Calculated properties

- orthorhombic AgBiS(010) surface (Pnma, no. 62), 4.4-Å-thick slab: PBE surface formation energy 0.20 J/m2
- beta-CoAl(110) surface, 6.0-Å-thick slab: PW91 (remark: doubtful: it includes the strain energy of another functional's geometry) surface formation energy 2.12 J/m2